We ran HSE06 hybrid DFT on aluminum and tungsten co-doped ZrO₂, monoclinic P21/c polymorph, 6.25% and 3.12% of cation sites respectively (stress-free, one quasi-random Zr29Al2WO64 cell) (remark: not checked against measurements) and found that its ε∞ (mean) is 4.49.
We ran r²SCAN+rVV10 on monoclinic (P21/c) ZrO2 with Ba on 6.25% of the cation sites and compensating vacancies on 3.12% of the O sites (stress-free, one quasi-random Zr30Ba2O62 cell) (remark: not checked against measurements) and found that its ε∞ (mean) is 4.85.
We ran r2SCAN meta-GGA on La,F-codoped monoclinic HfO₂ (P21/c) with La on 3.12% of cation sites and F on 1.56% of anion sites (stress-free, one quasi-random Hf31LaO63F cell) (remark: not checked against measurements) and found that its ε∞ (mean) is 4.52.
When Pca2₁ HfO₂ with 9.38% Ti on the cation sites (stress-free, one quasi-random Hf29Ti3O64 cell) is calculated with r²SCAN+rVV10 (remark: not checked against measurements), the ε∞ (mean) is 4.93.
When tetragonal (P42/nmc) Hf₀.₅Zr₀.₅O₂:Al with Al at a cation-site fraction of 6.25% and compensating V_O at an O-site fraction of 1.56% (clamped to the polar phase's (111) plane at -2% biaxial strain, in its own lowest orientation, one quasi-random Hf15Zr15Al2O63 cell) is calculated with DFT (PBEsol) (remark: not checked against measurements; the tetragonal cell is distorted, and is tetragonal only on average), the ε∞ (mean) is 5.14.
We ran DFT (PBEsol) on tetragonal (P42/nmc) ZrO2 with Y on 6.25% of the cation sites, Si on 3.12% of the cation sites and compensating vacancies on 1.56% of the O sites (stress-free, one quasi-random Zr29Y2SiO63 cell) (remark: not checked against measurements) and found that its ε∞ (mean) is 5.39.
We ran DFT (PBEsol) on tetragonal (P42/nmc) HfO2 with La on 3.12% of the cation sites, Al on 3.12% of the cation sites and compensating vacancies on 1.56% of the O sites (stress-free, one quasi-random Hf30LaAlO63 cell) (remark: not checked against measurements; the tetragonal cell is distorted, and is tetragonal only on average) and found that its ε∞ (mean) is 5.12.
When polar orthorhombic (Pca21) HfO₂ with Sc on 12.5% of the cation sites and Ta on 12.5% of the cation sites (stress-free, one quasi-random Hf24Sc4Ta4O64 cell) is calculated with DFT-LDA (remark: not checked against measurements), the ε∞ (mean) is 5.31.
We ran DFT-LDA on tetragonal (P42/nmc) ZrO₂:Sm with Sm at a cation-site fraction of 6.25% and compensating V_O at an O-site fraction of 1.56% (stress-free, one quasi-random Zr30Sm2O63 cell) (remark: not checked against measurements) and found that its ε∞ (mean) is 5.53.
We ran HSE06 hybrid DFT on lanthanum–silicon co-doped tetragonal ZrO₂ (P42/nmc), on 6.25% and 3.12% of cation sites respectively, with 1.56% of O sites vacant as compensation (stress-free, one quasi-random Zr29La2SiO63 cell) (remark: not checked against measurements) and found that its ε∞ (mean) is 4.64.
We ran r²SCAN+rVV10 on monoclinic (P21/c) HfO2 with Zr on 25% of the cation sites (stress-free, one quasi-random Hf24Zr8O64 cell) (remark: not checked against measurements) and found that its ε∞ (mean) is 4.66.
We ran DFT (PBEsol) on tetragonal (P42/nmc) ZrO2 with Sc on 6.25% of the cation sites and compensating vacancies on 1.56% of the O sites (clamped to the polar phase's (001) plane at 0% biaxial strain, in its own lowest orientation, one quasi-random Zr30Sc2O63 cell) (remark: not checked against measurements) and found that its ε∞ (mean) is 5.50.
We ran DFT (PBEsol) on monoclinic (P21/c) HfO2 with Y on 12.5% of the cation sites and compensating vacancies on 3.12% of the O sites, with the dopants filling adjacent cation planes in turn, normal to the polar phase's a axis (stress-free, Hf28Y4O62 cell) (remark: not checked against measurements) and found that its ε∞ (mean) is 4.80.
We ran DFT (PBEsol) on tetragonal (P42/nmc) Hf₀.₅Zr₀.₅O₂:Ga with Ga at a cation-site fraction of 6.25% and compensating V_O at an O-site fraction of 1.56% (clamped to the polar phase's (001) plane at -2% biaxial strain, in its own lowest orientation, one quasi-random Hf15Zr15Ga2O63 cell) (remark: not checked against measurements; the tetragonal cell is distorted, and is tetragonal only on average) and found that its ε∞ (mean) is 5.26.
When polar orthorhombic (Pca21) Hf0.5Zr0.5O2 with Ga on 18.8% of the cation sites and compensating vacancies on 4.69% of the O sites (stress-free, one quasi-random Hf13Zr13Ga6O61 cell) is calculated with DFT-LDA (remark: not checked against measurements), the ε∞ (mean) is 5.11.
When P42/nmc tetragonal HfO₂:N (3.12% of anion sites) with charge-compensating V_O (1.56% of O sites) (stress-free, Hf32O61N2 cell) is calculated with DFT-LDA (remark: not checked against measurements), the ε∞ (mean) is 5.33.